| formula | space group | system | method | result |
|---|---|---|---|---|
| monoclinic Mg3ZnSeTe3 | #8 | - | HSEsol | theoretical smallest direct gap 2.435 eV |
| triclinic CdSc2SeTe3 | #1 | - | vdW-DF2 | volume 38 Å^3/atom |
| trigonal Hf2ZrS3Se3 | #156 | - | MACE-MPA-0+D3(BJ) (machine-learned potential) | volume 23 Å^3/atom |
| chalcopyrite copper gallium telluride | #122 | uniaxial [100] strain of +3%, laterally clamped | HSE06 hybrid DFT | mean NN distance 2.636 Å; minimum distance from Te to its nearest neighbors 2.626 Å; longest Te–neighbour distance in the first coordination sphere 2.665 Å |
| rhombohedral Ti2GaB6 | #166 | - | WC | formation energy per atom -0.5 eV per atom |
| hexagonal LaPdSn | #187 | - | MACE-MPA-0 (machine-learned potential) | bulk modulus B0 66 GPa |
| tetragonal Hg3ZnSe4 | #121 | - | SevenNet-0 (machine-learned potential) | shear modulus (VRH average) 11.90 GPa; E_VRH 32.76 GPa; elastic tensor component C11 54.01 GPa; elastic tensor component C12 40.14 GPa; elastic tensor component C13 39.57 GPa; elastic tensor component C33 52.46 GPa |
| cubic Ti3Ru | #225 | - | DFT (PBEsol) | net magnetization 0.3 μB/atom |